1. one Ta adatom on freestanding perfect 1H-WSe2 monolayer with the in-plane lattice expanded by 6% biaxially, adatom at its binding site: r2SCAN+rVV10 (remark: the spin state depends on the k-mesh) site-projected moment of Ta (Hirshfeld scheme) 2.72 μ_B, net spin magnetization 3 μ_B